Simulation summary

Crystal  System  Method  Remark  Result
parallel bilayer of SnS2 on H-MoTe2 in AbA AbC stacking  site order bottom to top, uppercase = anion, coherently strained layers  HSE06-D3(BJ) on r²SCAN+rVV10 geometries  not checked against measurements  potential step ΔV (upper minus lower vacuum) 6.0 mV
bilayer of MoSSe (Se-Mo-S from the bottom) on WSe2 midway between AbA BcB and AbA CaC stacking  site order bottom to top, uppercase = anion, coherently strained layers  optB86b-vdW  not checked against measurements  potential step ΔV (upper minus lower vacuum) -773.7 mV
AbA CaC stacking configuration of the H-MoSTe-on-WSe$_2$ bilayer (Te-Mo-S, Te facing WSe$_2$)  site order bottom to top, uppercase = anion, coherently strained layers  HSE06-D3(BJ) on r²SCAN+rVV10 geometries  not checked against measurements  potential step ΔV (upper minus lower vacuum) -1502.6 mV
a bilayer of α-In2Se3-type Ga2S3 (fourfold side down) in AbBcA CbBaC stacking  sites lettered from the bottom, anions in capitals  HSE06-D3(BJ) on r²SCAN+rVV10 geometries  not checked against measurements  potential step ΔV (upper minus lower vacuum) -3316.8 mV
an antiparallel bilayer of CdI2-type ZnCl2 on H-MoTe2 in AbA CbA stacking  sites lettered from the bottom, anions in capitals, strained to a common lattice  HSE06-D3(BJ) on r²SCAN+rVV10 geometries  not checked against measurements  potential step ΔV (upper minus lower vacuum) 137.2 mV
AbA BcB-stacked MoSe$_2$ bilayer at 0° twist  +4% equibiaxial strain, bottom-up stacking notation, uppercase anions  HSE06-D3(BJ) on r²SCAN+rVV10 geometries  not checked against measurements  potential step ΔV (upper minus lower vacuum) -61.0 mV
parallel bilayer of WSi2N4 on MoSi2N4 midway between AbBcBbA BcCaCcB and AbBcBbA CaAbAaC stacking  site order bottom to top, uppercase = anion, coherently strained layers  rev-vdW-DF2  not checked against measurements  potential step ΔV (upper minus lower vacuum) 1.5 mV
2L H-MoTe$_2$ (parallel, AbA BcB)  vertical pressure P$_z$ = 1 GPa, site labels in bottom-up order, uppercase anions  optB86b-vdW  not checked against measurements  potential step ΔV (upper minus lower vacuum) -71.3 mV; interlayer shear mode frequency in the rigid-layer approximation 19.1 1/cm; interlayer breathing mode frequency in the rigid-layer approximation 29.6 1/cm; VB splitting at K (top two bands) 85 meV; electrostatic potential offset Δφ of the upper layer relative to the lower (averaged over atomic positions) -67.0 mV
a parallel bilayer of PtS2 on GaS midway between AbbA BcA and AbbA CaB stacking  sites lettered from the bottom, anions in capitals, strained to a common lattice  optB86b-vdW  not checked against measurements  potential step ΔV (upper minus lower vacuum) -143.8 mV
α-In$_2$Se$_3$ vdW bilayer stacked AbBcA BaCcB with fourfold coordination in the two outer cation planes  vertical pressure P$_z$ = 8 GPa, site labels in bottom-up order, uppercase anions  optB86b-vdW  not checked against measurements; rough, as the gap is nearly or fully closed; a layer's own planes slip at some shifts, so it may keep its form only by symmetry; the stacking is a saddle in r2SCAN+rVV10 once the layers' own planes may shear  potential step ΔV (upper minus lower vacuum) 77.5 mV; interlayer shear mode frequency in the rigid-layer approximation 27.6 1/cm; interlayer breathing mode frequency in the rigid-layer approximation 47.8 1/cm; electrostatic potential offset Δφ of the upper layer relative to the lower (averaged over atomic positions) 77.2 mV
an antiparallel bilayer of Bi2Se3 on InSe in AbbA BaCbA stacking  sites lettered from the bottom, anions in capitals, strained to a common lattice  HSE06-D3(BJ) on r²SCAN+rVV10 geometries  not checked against measurements; rough at this method's coarser settings  potential step ΔV (upper minus lower vacuum) 23.6 mV
AbC AcB-stacked antiparallel heterobilayer of PtSe$_2$ on SnS$_2$  site order bottom to top, uppercase = anion, coherently strained layers  rev-vdW-DF2  not checked against measurements  potential step ΔV (upper minus lower vacuum) 125.9 mV; interlayer shear mode frequency in the rigid-layer approximation 17.8 1/cm; interlayer breathing mode frequency in the rigid-layer approximation 29.9 1/cm
AbA BcB-stacked MoS$_2$ bilayer at 0° twist  +1% equibiaxial strain, bottom-up stacking notation, uppercase anions  HSE06-D3(BJ) on r²SCAN+rVV10 geometries  not checked against measurements  potential step ΔV (upper minus lower vacuum) -52.6 mV
an antiparallel bilayer of HfSe2 on GaSe in AbbA BaC stacking  sites lettered from the bottom, anions in capitals, strained to a common lattice  optB86b-vdW  not checked against measurements  potential step ΔV (upper minus lower vacuum) -7.5 mV; interlayer shear mode frequency in the rigid-layer approximation 10.5 1/cm; interlayer breathing mode frequency in the rigid-layer approximation 25.9 1/cm
pair of identically oriented InSe monolayers stacked as AbbA BccB  -2% equibiaxial strain, bottom-up stacking notation, uppercase anions  HSE06-D3(BJ) on r²SCAN+rVV10 geometries  not checked against measurements  potential step ΔV (upper minus lower vacuum) -5.8 mV
AbC AcB-stacked antiparallel heterobilayer of SnS$_2$ on ZrS$_2$  site order bottom to top, uppercase = anion, coherently strained layers  optB86b-vdW  not checked against measurements  potential step ΔV (upper minus lower vacuum) 35.5 mV; interlayer shear mode frequency in the rigid-layer approximation 19.6 1/cm; interlayer breathing mode frequency in the rigid-layer approximation 37.1 1/cm
anti-aligned MgCl$_2$-on-H-MoTe$_2$ bilayer in the AbA BaC registry  site order bottom to top, uppercase = anion, coherently strained layers  rev-vdW-DF2  not checked against measurements  potential step ΔV (upper minus lower vacuum) 167.2 mV; interlayer shear mode frequency in the rigid-layer approximation 16.5 1/cm; interlayer breathing mode frequency in the rigid-layer approximation 34.4 1/cm
parallel bilayer of GaS on H-MoTe2 in AbA AbbA stacking  site order bottom to top, uppercase = anion, coherently strained layers  HSE06-D3(BJ) on r²SCAN+rVV10 geometries  not checked against measurements  potential step ΔV (upper minus lower vacuum) 29.1 mV
bilayer of GaSe-type Ga2SSe (Se-Ga-Ga-S from the bottom) on H-MoTe2 in AbA AccA stacking  site order bottom to top, uppercase = anion, coherently strained layers  optB86b-vdW  not checked against measurements  potential step ΔV (upper minus lower vacuum) -251.5 mV
bilayer of WSSe (Se-W-S from the bottom) on MoSSe (Se-Mo-S from the bottom) in AbA AcA stacking  site order bottom to top, uppercase = anion, coherently strained layers  optB86b-vdW  not checked against measurements  potential step ΔV (upper minus lower vacuum) -1402.0 mV
three-layer WS$_2$/MoS$_2$/WS$_2$ vdW heterostack with stacking order AbA-BcB-CbC (lowest layer first)  site order bottom to top, uppercase = anion, coherently strained layers  HSE06-D3(BJ) on r²SCAN+rVV10 geometries  not checked against measurements  potential step ΔV (upper minus lower vacuum) -50.4 mV; 2D polarization P$_z$ (+z upward, normal to the layers) -0.446 pC/m
anti-aligned SnSe$_2$-on-GaSe bilayer in the AbbA AcB registry  site order bottom to top, uppercase = anion, coherently strained layers  rev-vdW-DF2  not checked against measurements  potential step ΔV (upper minus lower vacuum) -63.0 mV
antiparallel HfSe$_2$ homobilayer with the stacking sequence AbC AcB  vertical pressure P$_z$ = 8 GPa, site labels in bottom-up order, uppercase anions  optB86b-vdW  not checked against measurements  potential step ΔV (upper minus lower vacuum) 97.5 mV; interlayer shear mode frequency in the rigid-layer approximation 25.0 1/cm; interlayer breathing mode frequency in the rigid-layer approximation 56.8 1/cm; electrostatic potential offset Δφ of the upper layer relative to the lower (averaged over atomic positions) 73.3 mV
parallel bilayer of PtSe2 on HfSe2 midway between AbC AbC and AbC BcA stacking  site order bottom to top, uppercase = anion, coherently strained layers  HSE06-D3(BJ) on r²SCAN+rVV10 geometries  not checked against measurements  potential step ΔV (upper minus lower vacuum) -31.5 mV